Computed values

hexagonal MoSiV(10-10) slab [P-62m], 5.7 Å film by DFT-HSE06 -> work function 4.83 eV
hexagonal N7Nb4TaV2 [P-6m2], C_N center (site 2 of 4), 14.3% C by r2SCAN+rVV10 -> calculated gap between filled and empty levels 0.000 eV
triclinic I4Li2Sn [P-1] by DFT-PBEsol -> lattice constant a 4.393 Å, lattice constant b 7.312 Å, lattice constant c 8.145 Å
tetragonal Ni2Se4Zn [I41/amd], Ga_Zn center, 1 in 4 by r2SCAN+SOC (remark: doubtful: it includes the strain energy of another functional's geometry) -> substitution energy 0.03 eV
tetragonal Ir5PZr [P4/mmm], V_P⁰ center, 28-atom cell by DFT-r2SCAN -> density of states within about 0.4 eV of the Fermi level 0.763 states/eV per atom
triclinic ordered Ge0.9375Si0.0625 [P1], V_Ge⁰ center (site 8 of 15), 32-atom cell by optB88-vdW -> calculated gap between filled and empty levels 0.000 eV
tetragonal Al3Ir(1 0 0) slab [P42/mnm], 13.1 Å film by DFT-PBEsol -> density of states within about 0.2 eV of the Fermi level 0.372 states/eV per atom
hexagonal At2Sn [P63mc], two-dimensional structure, 3 layers by DFT (LDA) -> calculated smallest direct gap 1.325 eV